Compound, Case, Theory, Surface energy γ [J/m2]
AuCu3-type Sn3Th, (221) surface, r²SCAN+rVV10, 0.93